Pb2SSe (P4/mmm, No. 123), (110) slab, 9.0 Å slab; PBE; ionization potential (IP) 4.16 eV